tetragonal Al2BaTe4 (I4/m, #87) by r²SCAN+rVV10 => m*_DOS (electrons) 0.65 m0, effective density of states for electrons at room temperature 1.3e+19 cm⁻³, ΔE to next CB 0.72 eV, mh 0.83 m0, hole density-of-states effective mass 1.5 m0, effective density of states at the valence band edge at room temperature 4.5e+19 cm⁻³
hexagonal Ga3RuCa2 (P6_3/mmc, #194) by r²SCAN => calculated bandgap 0.0 eV
MnIrSi (Pnma) by r²SCAN => ΔHf -0.7 eV per atom
monoclinic PbNa5O5 (C2/m, #12) by r²SCAN => Vzz at the Pb nucleus 24.9 ×10²¹ V/m², asymmetry parameter of the electric field gradient at Pb 0.64